HSE06 run on orthorhombic AgAlO2 (space group Pna2_1, orthorhombic), (100)-oriented surface, 8.0 Å film finished: theoretical smallest direct gap = 2.704 eV
LDA run on monoclinic Pb4SnS4Se (space group Cm, monoclinic), (010)-oriented surface, 4.2 Å film finished: theoretical smallest direct gap = 1.560 eV
PBEsol run on InGaNAs (space group Pmc21), (110) surface, 13.2 Å film finished: theoretical smallest direct gap = 0.529 eV
HSE06@PBE run on monoclinic InGa3P2As2 (space group Cm, monoclinic), (010)-oriented surface, 4.0 Å film finished: theoretical smallest direct gap = 2.630 eV
HSEsol+SOC run on monoclinic Bi2Sb4STe8 (space group Cm, monoclinic), 2D sheet, 1 layer finished: theoretical smallest direct gap = 0.748 eV
r2SCAN run on tetragonal GaAl4As5 (space group I-4m2, tetragonal), (100)-oriented surface, 6.0 Å film finished: theoretical smallest direct gap = 0.860 eV
HSE06 run on orthorhombic YSO (space group Cmce, orthorhombic) finished: theoretical smallest direct gap = 3.094 eV
HSE03 run on tetragonal In4GaP5 (space group I-4, tetragonal), (100)-oriented surface, 13.7 Å film finished: theoretical smallest direct gap = 1.570 eV [experimental value: bulk Ga0.2In0.8P (alloy, F-43m): band gap 1.54 eV (single crystal, 300 K, direct, absorption)]
r2SCAN run on orthorhombic Pb3CdS4 (space group Imm2, orthorhombic), (100)-oriented surface, 4.1 Å film finished: theoretical smallest direct gap = 2.572 eV
r2SCAN run on cubic SrGeF6 (space group Fm-3m, cubic), (110)-oriented surface, 14.9 Å film finished: theoretical smallest direct gap = 5.730 eV
HSE06 run on orthorhombic Mg2GeO4 (space group Pbam, orthorhombic) finished: theoretical smallest direct gap = 5.410 eV [experimental value: Mg2GeO4 (spinel, Fd-3m): optical gap 5.1 eV (film, spectroscopic ellipsometry)]
HSE12 run on tetragonal Zn2OS (space group I-42d, tetragonal), (110)-oriented surface, 5.2 Å film finished: theoretical smallest direct gap = 3.590 eV
HSE12s run on CsO4Br (space group I41/amd), (001) surface, 18.5 Å film finished: theoretical smallest direct gap = 6.288 eV
HISS run on tetragonal B4CO4 (space group I-4, tetragonal), (110)-oriented surface, 16.1 Å film finished: theoretical smallest direct gap = 7.243 eV
r2SCAN+D4 run on triclinic LiCdBO3 (space group P-1, triclinic), (001)-oriented surface, 5.5 Å film finished: theoretical smallest direct gap = 3.843 eV
HSEsol run on tetragonal Bi2O2BrI (space group P4mm, tetragonal), 2D sheet, 2 layers finished: theoretical smallest direct gap = 2.729 eV, hole mass (harmonic mean over directions) = 0.438 m_e
GW (G0W0@r2SCAN) run on monoclinic SrCa5O6 (space group C2/m, monoclinic) finished: theoretical smallest direct gap = 6.156 eV
PBEsol run on Al5P3As2 (space group C2), (100) surface, 17.6 Å film finished: theoretical smallest direct gap = 0.830 eV
MS-B86bl run on ZrTeS4 (space group C2/m) finished: theoretical smallest direct gap = 1.154 eV
HSE06 run on hexagonal SnZnSeTe (space group P6_3mc, hexagonal), 2D sheet, 1 layer finished: theoretical smallest direct gap = 2.495 eV
HSE06 run on orthorhombic NaSnBr3 (space group Cmc2_1, orthorhombic), 2D sheet, 1 layer finished: theoretical smallest direct gap = 3.331 eV
HSE06 run on monoclinic InAlPAs (space group Cm, monoclinic) finished: theoretical smallest direct gap = 1.935 eV
WC run on monoclinic Ag3Zn2F8 (space group C2/m, monoclinic), (110)-oriented surface, 11.1 Å film (remark: doubtful: the smearing may have much effect on the result) finished: theoretical smallest direct gap = 0.156 eV
BEEF-vdW run on monoclinic Pt2S3Se (space group P2_1/m, monoclinic), 2D sheet, 1 layer finished: theoretical smallest direct gap = 1.761 eV
SCAN run on orthorhombic SrMgGe (space group Pnma, orthorhombic), (100)-oriented surface, 7.8 Å film (remark: doubtful: the gap is so narrow that the bands may be crossed or inverted) finished: theoretical smallest direct gap = 0.094 eV
N12-SX run on trigonal MgCd3STe3 (space group P3m1, trigonal), (11-20)-oriented surface, 6.7 Å film finished: theoretical smallest direct gap = 2.746 eV
HSE06 run on ScSeS (space group C2/m), (001) surface, 15.1 Å film finished: theoretical smallest direct gap = 2.046 eV
HSE06 run on monoclinic K5AuCl4 (space group C2/m, monoclinic), (010)-oriented surface, 8.9 Å film finished: theoretical smallest direct gap = 3.812 eV
HSE06 run on Ga2Ti2O7 (space group P21/c), (010) surface, 9.8 Å film finished: theoretical smallest direct gap = 4.365 eV
HSE06 run on monoclinic La2YIn3Te6 (space group C2/m, monoclinic) finished: theoretical smallest direct gap = 1.350 eV
HSE06+D3(BJ) run on monoclinic Cu2HfSe3 (space group P2_1/m, monoclinic), 2D sheet, 2 layers finished: theoretical smallest direct gap = 1.185 eV, hole mass (harmonic mean over directions) = 0.498 m_e
r2SCAN run on TlCdSb, (010)-oriented film, about 10 Å thick finished: theoretical smallest direct gap = 0.619 eV